| formula | symmetry | system | method | remark | result |
|---|---|---|---|---|---|
| gas-phase formation of Hf(CH₃)I₃ and In(CH₃)₂I from HfI₄ and In(CH₃)₃ via ligand exchange | - | - | transition-state theory with Eckart tunneling on ωB97M-V//ωB97X-D3(BJ) | not checked against measurements; overstated, as the saddle lies below the reactants | log10 of the per-collision reaction probability at 100 °C in the high-pressure limit -3.5; log10 of the per-collision reaction probability at 200 °C in the high-pressure limit -4.0; log10 of the per-collision reaction probability at 300 °C in the high-pressure limit -4.3; log10 of the per-collision reaction probability at 400 °C in the high-pressure limit -4.5 |
| atomic S adsorbate on the Al-terminated NiAl (100) facet | - | lowest-energy site at a coverage of 1.5 S/nm² | rev-vdW-DF2 | - | max. host atom displacement 0.25 angstrom; host-lattice strain energy 0.10 eV |
| hafnium zirconate | Pc, #7 | magnesium-yttrium pair (MgHf–YHf), polar orthorhombic phase, Hf and Zr in alternate (001) planes, charge -1, atom: Mg with 7 O at 1.98 to 2.38 Å, part of the defect | r2SCAN | - | ground-state Bader charge of Mg 1.70 e |
| 4-layer WS₂ with AbA CaC AbA BaB stacking | - | sites labeled bottom to top, uppercase for anions and lowercase for cations | optB86b-vdW | not checked against measurements; this method probably binds layers somewhat too strongly | interlayer binding energy per unit area per interface 25.16 meV/Å^2 |
| gas-phase oxidative addition CuCp + H2O → CuHCp(OH) | - | - | r2SCAN-D4//ωB97X-D3(BJ) | the same calculation in ωB97M-V missed its lab check on activation energies | ΔH‡ (298 K, singlet path, vs. separated reactants) 6.2 kJ mol⁻¹ |
| cubic boron nitride | - | carbon-carbon pair (CB–CB), charge +1, spin 1/2, about Cs symmetry, nucleus: C with 4 N at 1.42 to 1.52 Å, part of the defect, 2.85 Å from the atom with the most spin | HSE06 | - | ¹³C hyperfine tensor eigenvalue with the smallest absolute value -6.70 MHz; ¹³C hyperfine principal value A_2 (intermediate in magnitude) -7.75 MHz; A(¹³C) principal value (largest in magnitude) -9.92 MHz; part of the ¹³C hyperfine constant a_iso due to core-electron spin polarization -0.07 MHz |
| purple gold | Fm-3m, #225 | gold-site iridium (IrAu), chemical-potential range limited by precipitation of the pure elements or by vacancies forming spontaneously, without other compounds as competing phases | optB86b-vdW on r2SCAN geometries | not checked against measurements | dissolution energy of Ir from bulk Ir (Au-rich) -1.10 eV; dissolution energy of Ir from bulk Ir (Al-rich) -2.42 eV |
| single Bi adatom at a square-microfacet (A-type) step on the Rh(111) surface | - | - | PBEsol | the same calculation in r2SCAN+rVV10 missed its lab check on barriers | energy barrier for adatom hops across the upper terrace 0.176 eV; step-edge diffusion barrier (hopping along the step's foot) 0.444 eV; step-edge crossing barrier for a downward hop, referenced to the adatom at the upper edge 0.540 eV; ΔE_ES for the hopping mechanism, E_TS(descent) − E_TS(terrace) 0.456 eV; energy barrier for an adatom at the upper step edge to descend by exchange with a step-edge atom 0.817 eV; Ehrlich-Schwoebel (ES) barrier, exchange mechanism, as descent saddle minus terrace saddle 0.733 eV |
| amorphous oxide with a metal composition of In:Ga:Zn = 1:4:1 | - | O atom (neighbours Ga at 1.86 Å (which has 4 O), Ga at 1.87 Å (4 O), In at 2.10 Å (4 O); 2.46 Å from the defect) at interstitial H (charge -1; as H on metal; nearest metals Ga at 1.8 Å, In at 1.9 Å, Ga at 2.8 Å, Ga at 3.0 Å and Zn at 3.2 Å) | HSE06 ΔSCF on r2SCAN geometries | not checked against measurements; a learned potential made the glass; usually not the lowest form at this charge; without the cell's charged background, about 0.2 eV higher per unit of positive charge | O 1s core-level shift (CLS) from the mean O binding energy in the pristine film -0.48 eV |
| amorphous oxide with a metal composition of In:Ga:Zn = 3:2:1 | - | Ga atom (neighbours O at 1.98, 2.01, 2.03, 2.07 and 2.32 Å; H at 1.59 Å; nearest metal In at 3.20 Å; 1.59 Å from the defect) at interstitial H (charge -1; as H on metal; nearest metals Ga at 1.6 Å, Ga at 2.9 Å, In at 3.0 Å, Zn at 3.5 Å and Ga at 3.5 Å) | HSE06 on r2SCAN geometries | such values missed their lab check; a learned potential made the glass; usually not the lowest form at this charge; the sign means little, as η is near 1 | gallium-71 quadrupolar coupling C_Q -30.3 MHz; quadrupolar asymmetry parameter η_Q 0.95 |
| adsorbed SiH₃N(CH₃)₂ on the Si-terminated (10-12) surface of NbSi₂ at a preadsorbed Si coverage of 13.7 atoms nm⁻² | - | in-plane cell area 1.53 nm² | r2SCAN+rVV10//rev-vdW-DF2 | the same calculation in rev-vdW-DF2 missed its lab check on clean surfaces; the surface itself rearranges; the layer has a lower arrangement that the search missed | E_ads (negative if bound) -1.11 eV |
| zinc-blende boron monoarsenide | - | Taᵢ migration, path: the lowest for long-range travel, charge 0 | PBEsol | a rival form or path lies close; not checked against measurements | lowest principal component of the activation elastic dipole tensor, transition state minus the orientation average of the ground state (positive if the crystal expands) -6.7 eV; second-largest eigenvalue of the migration dipole tensor P_sad − ⟨P_gs⟩, ground state averaged over its orientations, positive sign for dilation -4.0 eV; highest principal value of the activation elastic dipole tensor (saddle point minus orientation-averaged ground state, positive for expansion) 29.8 eV |
| Al vacancy near the heterointerface of Al₀.₂₅Ga₀.₇₅N grown pseudomorphically on GaN(0001) | - | 1.6 Å from interface 1 toward the Al₀.₂₅Ga₀.₇₅N interior, Ga-face ((0001)) GaN abutting Al₀.₂₅Ga₀.₇₅N, 4 N neighbour shell | r2SCAN | one site in one model; one charge is only metastable; the defect moves or rebonds away from this site; a broken-symmetry spin state; the same calculation in HSE06 missed its lab check | energy of the +2/+1 transition level relative to the valence-band edge of GaN -0.01 eV |
| amorphous In-Ga oxide (In:Ga = 1:2) | - | O atom (of a hydroxyl; neighbours In at 2.13 Å (which has 6 O), In at 2.17 Å (6 O); H at 0.980 Å; 0.98 Å from the defect) at interstitial H (charge +1; as a hydroxyl; nearest metals Ga at 2.4 Å, In at 2.5 Å, Ga at 2.6 Å, In at 2.7 Å and Ga at 2.8 Å) | r2SCAN with a full core hole | such values missed their lab check; a learned potential made the glass | ΔE_onset (O K-edge XAS, relative to the same atom without the defect) 1.70 eV; O K-edge XANES centroid shift (same atom, with defect minus without) 1.01 eV |
| hydroxylated (111) facet of bixbyite-structured Y₂O₃ with 3.1 bridged OH groups/nm² | - | band of the symmetric Mo-O stretch of O bonded to Mo and Y (one mode per cell) at the reacting site after the step O-H* + MoO2Cl2 → O-MoO2Cl* + HCl, in-plane cell area of 1.9 nm² | rev-vdW-DF2 | not checked against measurements; the product may have lower forms | IR intensity per cell from the dynamic dipole normal to the surface 74 km/mol |
| porous low-k organosilicate glass (SiCOH) with two methyl groups per three Si atoms (simulated as Si₂₇C₁₈O₄₅H₅₄) | - | reaction Si-O + H2S → Si-SH + H-O of one molecule with one Si-O bond, for one representative 1.62 Å Si–O bond, attacked Si coordinated by 3 O and 1 C, leaving O by 2 Si, Si–O–Si angle 141° | transition-state theory on r2SCAN+rVV10 | not checked against measurements; the glass is a bond-switching model; rough, as the saddle's unstable mode wasn't resolved; no tunnelling or back reaction | log10 of the pre-exponential factor in s⁻¹ at 900 °C, including the zero-point contribution 9.8 |